First-principles data

α-cristobalite SiO2(101) with a single-silanol density of 4.9 nm⁻², band of the scissor of CH2 bonded to C and Si (one mode per cell) at the reacting site after the step O-H* + Si(nPr)(OMe)3 → O-Si(nPr)(OMe)2* + MeOH, lateral cell size 1.6 nm² by rev-vdW-DF2 (remark: not checked against measurements; the product may have lower forms) -> IR band intensity per simulation cell (electric field along the surface normal) 4.4 km/mol
(2×1) reconstruction of clean Si(001), band of the antisymmetric Ge-H stretch of GeH3 bonded to Si (2 modes per cell) at the reacting site after the step GeH4(g) → GeH3* + H* (at the two atoms of one dimer (bare Si and bare Si)), lateral cell size 2.4 nm² by DFT-PBEsol (remark: not checked against measurements; the product may have lower forms) -> IR band intensity per simulation cell (electric field along the surface normal) 17 km/mol
β-Si3N4(0001) with 6.0 NH2 and 6.0 NH per nm², band of the twist of NH2 bonded to Hf and Si (one mode per cell) at the reacting site after the step N-H* + Hf(NMe2)4 → N-Hf(NMe2)3* + HNMe2, 1.5 nm² cell by r²SCAN+rVV10 (remark: not checked against measurements; the product may have lower forms) -> IR band intensity per simulation cell (electric field along the surface normal) 2.0 km/mol
Ge(100)-(2×1) surface made up of H–Ge–Ge–OH dimers with all OH groups on one side of the row, band of the O-H stretch of OH bonded to Ge (4 modes per cell), lateral cell size 1.3 nm² by rev-vdW-DF2 (remark: not checked against measurements) -> IR band intensity per simulation cell (electric field along the surface normal) 58 km/mol